Simulation summary

Ti3CN2 (Immm) by PET-OMat-S (machine-learned potential) (remark: without LO-TO splitting) => maximum zone-center phonon frequency (no LO-TO splitting) 650 cm-1
ZrTiSe4 (P2/m), +3% biaxial (100) strain at constant perpendicular cell length by HSE06+D3(BJ) (remark: without LO-TO splitting) => maximum zone-center phonon frequency (no LO-TO splitting) 290 cm-1